{"compound": "fcc cobalt metal", "method": "optB86b-vdW", "Debye temperature Θ_D from the average sound velocity [K]": 518.7, "measured": "Debye temperature 410 K (cubic)"}
{"compound": "monoclinic Ga4P2AsSb", "space_group": "Cm", "method": "DFT (PBEsol)", "Debye temperature Θ_D from the average sound velocity [K]": 342.4}
{"compound": "orthorhombic WSi2O6", "space_group": "C222", "method": "DFT (PBEsol)", "Debye temperature Θ_D from the average sound velocity [K]": 284.8}
{"compound": "orthorhombic AlInPAs", "space_group": "Pmm2", "method": "PET-MAD-S 1.6 (machine-learned potential)", "Debye temperature Θ_D from the average sound velocity [K]": 326.6}
{"compound": "hexagonal CdSe (cadmium(II) selenide)", "space_group": "P63/mmc", "method": "revPBE+D3(BJ)", "Debye temperature Θ_D from the average sound velocity [K]": 180.4, "measured": "CdSe (P63mc): Debye temperature 181 K"}
{"compound": "ScB2AlN4", "space_group": "P-42m", "method": "DFT (PBE)", "Debye temperature Θ_D from the average sound velocity [K]": 748.7}
{"compound": "InGa3N4", "space_group": "P3m1", "method": "DFT (PBE)", "Debye temperature Θ_D from the average sound velocity [K]": 522.0}
{"compound": "tetragonal SnPb2Ge", "space_group": "P-4m2", "method": "r2SCAN meta-GGA", "Debye temperature Θ_D from the average sound velocity [K]": 160.1}
{"compound": "HfNbC2", "space_group": "P4/mmm", "method": "DFT (PBEsol)", "Debye temperature Θ_D from the average sound velocity [K]": 648.9}
{"compound": "trigonal ZnCdMgTe3", "space_group": "P3m1", "method": "DFT (PBE)", "Debye temperature Θ_D from the average sound velocity [K]": 181.5}
{"compound": "trigonal LuBiO3", "space_group": "P3m1", "method": "PBE+D3", "Debye temperature Θ_D from the average sound velocity [K]": 222.7}
{"compound": "trigonal GeSi2", "space_group": "P3m1", "method": "r2SCAN meta-GGA", "Debye temperature Θ_D from the average sound velocity [K]": 525.2}
{"compound": "tetragonal SrZrO3 (strontium zirconium oxide)", "space_group": "P4/mbm", "method": "rigid-ion Morse (force field)", "Debye temperature Θ_D from the average sound velocity [K]": 588.5}
{"compound": "tetragonal ZrGeO4 (zirconium orthogermanate)", "space_group": "I-4m2", "method": "DFT (PBE)", "Debye temperature Θ_D from the average sound velocity [K]": 460.4}
{"compound": "orthorhombic Sc2BiF9", "space_group": "Cmmm", "method": "DFT (PBEsol)", "Debye temperature Θ_D from the average sound velocity [K]": 381.6}
{"compound": "cubic GaSb (gallium(III) antimonide)", "space_group": "F-43m", "system": "in the InSb lattice", "method": "DFT (PBE)", "Debye temperature Θ_D from the average sound velocity [K]": 206.1, "measured": "unstrained GaSb (zincblende, F-43m): Debye temperature 266 K (300 K)"}
{"compound": "tetragonal Zn3SeTe2", "space_group": "I-4m2", "method": "DFT-LDA", "Debye temperature Θ_D from the average sound velocity [K]": 244.2}
{"compound": "orthorhombic HfSnO4", "space_group": "Cmmm", "method": "r2SCAN meta-GGA", "Debye temperature Θ_D from the average sound velocity [K]": 517.9}
{"compound": "tetragonal CdSrO2", "space_group": "P4/mmm", "system": "in the SrFeO2 lattice", "method": "DFT (PBEsol)", "Debye temperature Θ_D from the average sound velocity [K]": 457.8}
{"compound": "BaMgTi2O6", "space_group": "Pmm2", "method": "DFT (PBE)", "Debye temperature Θ_D from the average sound velocity [K]": 373.1}
{"compound": "monoclinic AlGaInN3", "space_group": "Cm", "method": "SevenNet-0 (machine-learned potential)", "Debye temperature Θ_D from the average sound velocity [K]": 546.1}
{"compound": "monoclinic AlGa3SbAs3", "space_group": "Pm", "method": "SevenNet-0 (machine-learned potential)", "Debye temperature Θ_D from the average sound velocity [K]": 247.7}
{"compound": "trigonal AlInAs2", "space_group": "P3m1", "method": "DFT (PBEsol)", "Debye temperature Θ_D from the average sound velocity [K]": 289.1}
{"compound": "cinnabar-phase cadmium(II) telluride", "method": "DFT (PBE)", "Debye temperature Θ_D from the average sound velocity [K]": 169.4, "measured": "CdTe (zinc blende, F-43m): Debye temperature 163 K (from elastic constants)"}